1. thermal ALD of CoSi₂ on Co/Si-terminated CoSi₂(110) using sequential pulses of CpCo(CO)2, SiCl₄ and H₂, doses: 10 Pa for 2 s then 100 Pa for 10 s then 100 Pa for 10 s, with 5 s purges: a mean-field microkinetic model on optB88-vdW//rev-vdW-DF2 (worse than guessing on published processes) (remark: this model missed its lab check; the precursor already loosens a ligand as it lands; the model has no sink for the precursor's carbon, so any that stays limits growth; no growth of CoSi2, with solid C favoured; that may be false, as this functional puts deposition too far uphill; the amount may depend on the film's assumed reach; a gap in growth may be false, as a full layer can jam in the model) net Co atom uptake per ALD cycle at 400 °C 0.035 atoms/nm², net Si atom uptake per ALD cycle at 400 °C 0.024 atoms/nm²
2. thermal ALD of CoAl on Al/Co-terminated CoAl(110) from Co(Me-amd)2, then Al(N(CH3)2)3, then H2, doses: 10 Pa for 2 s then 100 Pa for 10 s then 100 Pa for 10 s, with 5 s purges, Me-amd: N,N'-dimethylacetamidinate: a mean-field microkinetic model on r2SCAN+rVV10//rev-vdW-DF2 (worse than guessing on published processes) (remark: this model missed its lab check; the model has no sink for the precursor's carbon, so any that stays limits growth; the precursor may be bound too weakly, as this method favours another spin; the slab's lower magnetic state isn't used; self-limited growth, off the film's composition, with solid AlN favoured) net Co atom uptake per ALD cycle at 300 °C 0.84 atoms/nm²
3. thermal CoCp2/O₃ ALD of Co on Co(0001), doses: 10 Pa for 2 s then 100 Pa for 10 s, with 5 s purges: a mean-field microkinetic model on rev-vdW-DF2 (worse than guessing on published processes) (remark: this model missed its lab check; the growth of metal is probably false, as such processes give oxides; may miss an oxide, with no Hubbard U; the model has no sink for the precursor's carbon, so any that stays limits growth; no growth of Co, with solid Co3O4 favoured; that may be false, as this functional puts deposition too far uphill) net Co atom uptake per ALD cycle at 100 °C 0.00 atoms/nm², net Co atom uptake per ALD cycle at 200 °C 0.00 atoms/nm²